Within GFN1-xTB (tight binding), tetragonal AlIn2P3 [I-4m2] is found to have a mean atomic volume of 24.6 A^3/atom.
Within GGA-PBE, 4H-zinc monosulfide [P63mc] is found to have a CBM effective mass of 0.17 mₑ. Experimentally, ZnS (phase not stated) has an electron mass of 0.28 m_e (300 K).